First-principles data

TiTaCN in P3m1 was studied in DFT (PBEsol), where its formation energy per atom equals -1.14 eV atom⁻¹.

Within DFT (PBEsol), InGaNAs in Pmm2 is found to have a formation energy per atom of -0.01 eV atom⁻¹.